Simulation summary

Within r2SCAN on PBEsol geometries, randomly placed Cu atoms on Ni sites in NiSi in Pnma (12.0 per 100 lattice sites, or 24% of the Ni sites) (remark: a cell changed shape, which a film might not allow) is found to have an approximate Ni share of the projected DOS at the Fermi level of 66 %, an approximate Si share of the projected DOS at the Fermi level of 23 % and an approximate Cu share of the projected DOS at the Fermi level of 12 %.

Random substitution of ruthenium by vanadium in Ru (ruthenium metal) in #194 (3.1 per 100 lattice sites) was studied in r2SCAN on PBEsol geometries, where its approximate Ru share of the projected DOS at the Fermi level equals 97 % and its approximate V share of the projected DOS at the Fermi level equals 3 %.

Random substitution of molybdenum by tin in Mo (molybdenum) in #229 (6.0 per 100 lattice sites) was studied in r2SCAN on PBEsol geometries, where its approximate Mo share of the projected DOS at the Fermi level equals 98 % and its approximate Sn share of the projected DOS at the Fermi level equals 2 %.

Within r2SCAN on PBEsol geometries, random substitution of tungsten by niobium in W (tungsten) in #229 (6.0 per 100 lattice sites) is found to have an approximate W share of the projected DOS at the Fermi level of 94 % and an approximate Nb share of the projected DOS at the Fermi level of 6 %.